First-principles data

[GW (G0W0 from PBE)] BaO (barium oxide) in P4/nmm, no. 129: calculated min. direct gap = 4.691 eV [experimental value: BaO (NaCl type, Fm-3m): smallest direct gap 3.98 eV (single crystal, 2 K, direct gap at X point)]
[WC] ZrMoGeSi3 in Amm2: formation energy from the elements = -0.40 eV/atom
[PBE+rVV10L] AgNiAsCl in R3m, no. 160: density of states within about 0.2 eV of the Fermi energy = 0.714 states/eV per atom, Fermi velocity averaged over the Fermi surface = 2.576 10⁵ m/s
[PET-OMat-S (machine-learned potential)] VNbO4 (vanadium niobium oxide) in Cmmm, no. 65, +0.5% equibiaxial strain in (001): V/N = 11.7 Å^3/atom
[GW (G0W0 from PBEsol)] In3AlN4 (indium aluminum nitride) in P3m1, no. 156: calculated min. direct gap = 0.617 eV
[MACE-MPA-0 (machine-learned potential)] Mn-Ir-Au compound Mn2Ir3Au3 in P-4m2, no. 115: c44 = 77.52 GPa
[DFT-PBEsol] Li-In-Sn compound Li2InSn in Fm-3m, no. 225 (remark: doubtful): Fermi velocity averaged over the Fermi surface = 11.22 10⁵ m/s
[r2SCAN+rVV10] W-Al compound WAl in Cmmm, no. 65: V/N = 15.1 Å^3/atom
[WC] Cu-Al compound CuAl3 in Cmmm, no. 65: formation energy from the elements = -0.05 eV/atom
[PBE+D3] Zn2SSe in P-4m2, no. 115: V/N = 21.1 Å^3/atom
[GFN1-xTB (tight binding)] InAuAl2P4 (indium gold aluminum phosphide) in Pmm2, no. 25, uniaxial strain ε = -0.8% along [010]: V/N = 22.5 Å^3/atom
[DFT-PBE] Hf3Zr2N5 in R-3m: formation energy from the elements = -1.76 eV/atom
[PET-OMAD-S+D3(BJ) (machine-learned potential)] MgSc2Si2 (magnesium scandium silicide) in P4mm, no. 99: V/N = 23.9 Å^3/atom
[PET-OMat-S (machine-learned potential)] Ta3VO10 (tantalum vanadium oxide) in Pm, no. 6, uniaxial strain ε = +1% along [100]: V/N = 13.8 Å^3/atom
[DFT-PBEsol] Cd2TeS in P-4m2, no. 115 (remark: without LO-TO splitting): highest phonon wavenumber at q = 0 (without LO–TO splitting) = 237 cm-1
[DFT (LDA)] WMoSe2Te2 in P3m1, no. 156, +0.75% equibiaxial strain in (0001): calculated band gap = 0.57 eV
[SCAN] TiSiO4 in Pmc21, no. 26 (remark: doubtful): conduction-band effective mass = 2.30 m₀
[PBE0@PBE] Sn3GeSi2N8 in Pm: calculated band gap = 3.25 eV
[PBE+D3(BJ)] Al4P2BiSb in Pmm2, -1.2% uniaxial strain along [010]: energy relative to the unstrained structure = 1.094 meV/atom, tension-positive uniaxial stress = -1.179 GPa
[r2SCAN+D3(BJ)] WMo3S8 in Imm2, -1% uniaxial strain along [001]: longest Mo bond length in the first coordination shell = 2.402 angstrom, mean lateral strain ε_lat = 0.186 %
[PET-OMAD-S (machine-learned potential)] Ge3Si5 in Pm, no. 6: formation energy from the elements = 0.01 eV/atom
[DFT-PBEsol] WReO6 (tungsten rhenium oxide), two-dimensional (2D) nanosheet, isotropic in-plane strain of -0.5%: geometric thickness (center to center of the outermost atoms) = 6.266 angstrom, longest O bond length in the first coordination shell = 1.954 angstrom
[PET-OMAD-S (machine-learned potential)] hcp Cu, -1% equibiaxial strain in (0001): energy relative to the unstrained structure = 2.188 meV/atom, half-trace of the in-plane stress tensor (compression negative) = -3.127 GPa
[DFT-PBEsol] ZrWO5 in I4mm: V/N = 19.5 Å^3/atom